PBEsol run on scandium hafnium nitride (ScHfN) [P3m1, #156] finished: shear elastic modulus = 44 GPa, Young's modulus (Y) = 120 GPa